Calculations on N on As's site near the interface of Al2O3 on As-terminated In0.5Ga0.5As(001) (3.8 Å into the In0.5Ga0.5As from interface 1, the upper As-terminated (001) face of In0.5Ga0.5As against Al2O3) with TASK (remark: one site in one model; shallow levels aren't counted) yield a stable charge from the valence band maximum to the conduction band minimum of In0.5Ga0.5As of 0.00 e.